DFT results

ZnBi2O6 (P-31m, No. 162), (11-20) surface plane, 10.9 Å film by HSE06 → mean distance to the nearest neighbour 2.016 Å, distance between the film's outermost nuclei 10.37 Å, shortest distance between two atoms 1.886 Å
ordered Sn0.5Ge0.5Se2 (Pc, No. 7), Ge_{i}^0, 36-atom cell, from the pure elements by r2SCAN → defect formation energy 1.37 eV
Hf2RhNiCu2Al2 (P-4m2), Ru substituting for Rh, 1 in 4 by r2SCAN → lattice constant a 4.354 Å, lattice constant c 6.185 Å, mean distance from the doped site to its 8 nearest neighbours 2.684 Å, change in volume per atom -0.021 %
Pd2Al (I4/mmm), (101) surface, 14.1 Å film by r2SCAN+rVV10 → surface energy 2.10 J/m2
La2MnPd3Sb4 (C222, No. 21), Sn_{Sb} (site 2 of 3), 1 in 12 by r2SCAN (remark: not the ground state) → density of states within about 0.4 eV of the Fermi level 0.387 states/eV per atom, spin polarisation near the Fermi level -8.69 %, net spin moment of the cell 13.52 μB, largest spin moment on one atom 4.194 μB
SrPb2B3P3O15 (C2, No. 5) by MACE-MPA-0 (machine-learned potential) → energy of formation -2.48 eV/atom
BaFe2Se4 (I4/m, No. 87), (100) surface plane, 7.7 Å film by r2SCAN → work function 5.36 eV
Ga6N3P2As (Pm, No. 6), V_{Ga}^0 (site 4 of 6), 24-atom cell, from the pure elements by r2SCAN+D3(BJ) → defect formation energy 3.36 eV
MnPd3Ga2 (P4/mmm, No. 123), (110) surface plane, 4.4 Å film by PET-OMat-S (machine-learned potential) → surface energy 0.91 J/m2
Ta2Si (I4/mcm), Mg substituting for Si, 25% Mg by HSE12s → density of states within about 0.4 eV of the Fermi level 0.472 states/eV per atom
Ca3Mg2In2 (Immm), (100) surface, 9.3 Å film by HSE06 (remark: doubtful: it includes the strain energy of another functional's geometry) → surface energy 0.62 J/m2
SrSnSeTe (Pmm2, No. 25), Sn_{Sr}^0, 32-atom cell, from the pure elements by PBEsol → defect formation energy 3.20 eV
SrMgSn (Pnma, No. 62), (001) surface plane, 4.4 Å film by TM → electron affinity 2.02 eV
Sr5Zn6 (C2/m, No. 12), Mg_{Zn} (site 3 of 3), 1 in 18 by MACE-MPA-0 (machine-learned potential) → substitution energy 0.48 eV
La3As2S (P-3m1, No. 164), (10-10) surface plane, 11.1 Å film by r2SCAN → mean distance to the nearest neighbour 2.893 Å, distance between the film's outermost nuclei 9.701 Å, shortest distance between two atoms 2.820 Å
Tl2Cu2SnSe4 (Fmm2), (110) surface, 8.0 Å film by SOGGA → electron affinity 4.32 eV
MnNiCu2 (P4/mmm, No. 123), H_{i}^0, 32-atom cell by PBEsol → largest shift of a host atom 0.067 Å
NiCu7Zn4 (P-1, No. 2), V_{Cu}^0 (next to 6 Cu and 6 Zn), 24-atom cell by BEEF-vdW → density of states within about 0.4 eV of the Fermi level 0.331 states/eV per atom
BaLaRu2Ge2 (P4mm), neutral Ge vacancy (site 2 of 2), 24-atom cell, from the pure elements by LAK (remark: doubtful: it includes the strain energy of another functional's geometry) → defect formation energy 3.44 eV
Sn2GeSi11 (Cm, No. 8), Pb_{Sn} (site 1 of 2), 1 in 6 by OFR2 → theoretical gap between filled and empty levels 0.051 eV
B3 AlSb, Hf_{Al}, 1 in 27 by HSE06 → theoretical widest gap near the Fermi level 0.954 eV, net spin moment of the cell 1 μB, largest spin moment on one atom 0.492 μB; vs experiment: undoped AlSb (zincblende, F-43m): band gap = 1.58 eV (300 K)
Zn2Cu2Sn3SiP8 (C2, No. 5) by TASK → density of states within about 0.4 eV of the Fermi level 0.356 states/eV per atom
MgZr3N (Pmmm, No. 47) by HSEsol → density of states within about 0.4 eV of the Fermi level 0.430 states/eV per atom
Sr2RuRhSi2 (P-4m2, No. 115) by PBEsol → density of states within about 0.4 eV of the Fermi level 0.524 states/eV per atom